Computed values

formula & symmetry & method & computed smallest valence-to-conduction band separation at the same k-point [eV] \\
\hline
Li2AmSiO4 & I-42m & hybrid DFT (HSE06) & 2.25 \\